First-principles data

[WC] cubic strontium fluoride(111) surface, 6.6 Å slab (remark: doubtful: it includes the strain energy of another functional's geometry): specific surface energy = 0.36 J m-2 [experiment: surface energy = 0.43 J/m² (single crystal, (111) face, cleavage)]
[r²SCAN] ReMoS₂Te₂(110) surface (Imm2, No. 44), 10.1 Å slab: electron affinity χ = 4.57 eV